Formula; System; Theory; Remark; Result
amorphous InGaZnO4 of low density (5.53 g/cm³); "Ga atom (neighbours O at 1.84, 1.85 and 1.86 Å; H at 1.62 Å; nearest metal Zn at 2.97 Å; 1.62 Å from the defect) at an O vacancy holding one H (charge 0; as H on metal; the missing O was bonded to 2 In and 1 Ga; nearest metals In at 1.9 Å, Ga at 2.0 Å, In at 2.2 Å, Zn at 3.9 Å and Zn at 3.9 Å)"; LAK on r²SCAN geometries; "not checked against measurements; a learned potential made the glass; the isotropic part lacks core polarization; this form is never the stable one in HSE06"; "isotropic ⁶⁹Ga hyperfine coupling 165 MHz; principal ⁶⁹Ga hyperfine value (smallest in size) 150 MHz; principal ⁶⁹Ga hyperfine value (middle in size) 151 MHz; principal ⁶⁹Ga hyperfine value (largest in size) 194 MHz"
hydroxylated α-cristobalite SiO₂(101) (single silanols, 4.9 OH/nm²); "surface O atom (bonded to Si, and to Zr of the adsorbate; 0.4 Å below the adsorbate-free surface's top heavy atom) beside the adsorbed product of the step O-H* + Zr(NEtMe)4 → O-Zr(NEtMe)3* + HNEtMe, coverage 0.61 per nm²"; HSE06 ΔSCF on r²SCAN+rVV10 geometries; "its lab check passed, but had no case like this; the product may have lower forms"; "core-level O 1s binding energy (from the vacuum level of the adsorbate-free surface, calibrated to one measured line) 536.18 eV; core-level O 1s binding-energy shift (relative to the substrate's own line) -1.77 eV"